First-principles data

HSE06 run on InGa3AsSb3 (space group R3m) finished: bulk elastic modulus = 53 GPa